First-principles data

The band of the Si-O stretch of OH bonded to Si (mixed with the motion of the slab's own bonds; bend of OH bonded to Si; 5 modes per cell) at the reacting site before the step O-Ru(C5H5)(CO)2* + H2O → O-Ru(OH)(CO)2* + CpH (earlier: RuCpEt(CO)2 binds at O-H and loses Et as C2H6) on α-cristobalite SiO2(101) with a single-silanol density of 4.9 nm⁻² (slab model with a cell area of 1.6 nm²) was studied in r2SCAN+rVV10 (remark: such values missed their lab check in r2SCAN+rVV10), where its harmonic frequency ω of the band's lowest-frequency mode equals 889 cm-1 and its max. harmonic freq. in the band equals 954 cm-1.
The band of the scissor of NH2 bonded to Hf and Si (3 modes per cell) at the reacting site after the step N-H* + HfI4 → N-HfI3* + HI on (0001) face of beta-Si3N4 carrying 6.0 NH2 sites and 6.0 NH sites per nm² (slab model with a cell area of 1.5 nm²) was studied in r2SCAN+rVV10 (remark: such values missed their lab check in r2SCAN+rVV10; the product may have lower forms), where its harmonic frequency ω of the band's lowest-frequency mode equals 1534 cm-1, its max. harmonic freq. in the band equals 1554 cm-1, its harmonic wavenumber for polarization perpendicular to the surface equals 1544 cm-1 and its harmonic vibrational wavenumber for polarisation in the surface plane equals 1536 cm-1.
The band of the O-H stretch of hydrogen-bonded OH bonded to three Mg (3 modes per cell) at the reacting site after the step O-H* + HfCl4 → O-HfCl3* + HCl on hydroxyl-terminated MgO(111) (bridging OH, 13.1 nm⁻²) (slab model with a cell area of 0.9 nm²) was studied in r2SCAN+rVV10 (remark: such values missed their lab check in r2SCAN+rVV10; the product may have lower forms), where its harmonic frequency ω of the band's lowest-frequency mode equals 3711 cm-1, its max. harmonic freq. in the band equals 3723 cm-1, its harmonic wavenumber for polarization perpendicular to the surface equals 3722 cm-1 and its harmonic vibrational wavenumber for polarisation in the surface plane equals 3713 cm-1.
Within r2SCAN+rVV10, the band of the Si-H stretch of SiH bonded to three Si (4 modes per cell) at the reacting site before the step Si-H* + Mo(NtBu)2(NMe2)2 → Si-Mo(NtBu)2(NMe2)* + HNMe2 on Si(100)-(2×1):H with one H bonded to each Si of every dimer (slab model with a cell area of 1.2 nm²) is found to have a harmonic frequency ω of the band's lowest-frequency mode of 2152 cm-1, a max. harmonic freq. in the band of 2160 cm-1, a harmonic wavenumber for polarization perpendicular to the surface of 2160 cm-1 and a harmonic vibrational wavenumber for polarisation in the surface plane of 2154 cm-1.
The band of the antisymmetric deformation of CH3 bonded to three Ru (2 modes per cell) at the reacting site after the step NMe2* → NMe* + CH3* (earlier: NMe2 is adsorbed alone) on Ru(0001) with no preadsorbed species (slab model with a cell area of 1.0 nm²) was studied in r2SCAN+rVV10 (remark: such values missed their lab check in r2SCAN+rVV10; the product may have lower forms), where its harmonic frequency ω of the band's lowest-frequency mode equals 1316 cm-1 and its max. harmonic freq. in the band equals 1326 cm-1.
The band of the rock of CH3 bonded to Si (the highest in wavenumber of 4 such; 3 modes per cell) at the reacting site after the step SiMe3Cl → SiMe3* + Cl* on bare α-Al2O3(0001) (1.4 nm² cell) was studied in r2SCAN+rVV10 (remark: such values missed their lab check in r2SCAN+rVV10; other bonds also changed, which the equation doesn't show; the product may have lower forms), where its harmonic frequency ω of the band's lowest-frequency mode equals 849 cm-1 and its max. harmonic freq. in the band equals 868 cm-1.
Within r2SCAN+rVV10, the band of the symmetric C-H stretch of CH3 bonded to Si (3 modes per cell) at the reacting site after the step N-H* + SiMe3(NMe2) → N-SiMe3* + HNMe2 on aminated monoclinic HfO2(001) with 3.8 bridging NH2 and 3.8 bridging OH per square nanometre (slab model with a cell area of 1.1 nm²) (remark: such values missed their lab check in r2SCAN+rVV10; the product may have lower forms) is found to have a harmonic frequency ω of the band's lowest-frequency mode of 2997 cm-1 and a max. harmonic freq. in the band of 3004 cm-1.
The band of the antisymmetric C-H stretch of CH3 bonded to Si (6 modes per cell) at the reacting site after the step O-H* + SiMe3(NMe2) → O-SiMe3* + HNMe2 on GaAs(110) with all Ga on-top sites singly occupied by OH and all As on-top sites by H (slab model with a cell area of 1.4 nm²) was studied in r2SCAN+rVV10 (remark: the product may have lower forms), where its harmonic frequency ω of the band's lowest-frequency mode equals 3069 cm-1, its max. harmonic freq. in the band equals 3093 cm-1, its harmonic wavenumber for polarization perpendicular to the surface equals 3089 cm-1 and its harmonic vibrational wavenumber for polarisation in the surface plane equals 3078 cm-1.
The band of the antisymmetric deformation of CH3 bonded to Pt (6 modes per cell) at the reacting site after the step Pt(MeCp)Me3 → C9H15Pt* + H* (Pt(MeCp)Me3 dissociates at a C-H bond of the ring's methyl) on Ir(111) with no preadsorbed species (slab model with a cell area of 1.0 nm²) was studied in r2SCAN+rVV10 (remark: such values missed their lab check in r2SCAN+rVV10; the product may have lower forms), where its harmonic frequency ω of the band's lowest-frequency mode equals 1431 cm-1 and its max. harmonic freq. in the band equals 1458 cm-1.
The band of the antisymmetric C-H stretch of CH3 bonded to C (4 modes per cell) at the reacting site after the step Ru(dmbd)(CO)3 → Ru(dmbd)(CO)2* + CO* (dmbd = 2,3-dimethylbutadiene) on Al(111) with no preadsorbed species (slab model with a cell area of 1.1 nm²) was studied in r2SCAN+rVV10 (remark: such values missed their lab check in r2SCAN+rVV10; the product may have lower forms), where its harmonic frequency ω of the band's lowest-frequency mode equals 3057 cm-1 and its max. harmonic freq. in the band equals 3116 cm-1.